DFT results

compound  symmetry  functional  static dielectric constant  experiment
CoGeO₃  C2/c  r²SCAN+U and HSE06  8.7  -
Ba2AuN  R-3m  r²SCAN and r²SCAN+rVV10  30.4  -
CuC₂N₃  Cmcm  r²SCAN and r²SCAN+rVV10  5.6  -
CsCl-type CsAu  -  r2SCAN  8.5  -
EuCuSF  P4/nmm  r²SCAN and HSE06  13.2  -
BaAgAs  P6₃/mmc  r²SCAN and r²SCAN+rVV10  22.3  -
BaSb2B4O12  C2/c  r2SCAN  9.1  -
NiWO₄  P2/c  PBEsol+U  15.3  static permittivity 13.3 (wolframite, ceramic, at microwave frequency)
BaMoN₃  C2/m  r2SCAN  34.5  -
γ-Hf(H₂PO₄)(PO₄)·2H₂O  -  r²SCAN and r²SCAN+rVV10  6.8  -
Fe5O4F8  Cmmm  r²SCAN+U and HSE06  12.5  -
AlSiCN  P3m1  r2SCAN  9.4  -
MoP₄O₁₂  P-1  r²SCAN+U and HSE06  6.8  -
Ba₆N₂Te₃  R-3c  r²SCAN and r²SCAN+rVV10  20.1  -
MnSn₂SbO₈  Cmmm  r²SCAN+U and PBEsol+U  12.8  -
LiNbO3-type MgTiO₃  -  r2SCAN  21.9  MgTiO3 (R-3): static permittivity 17 (ceramic, at 1 MHz)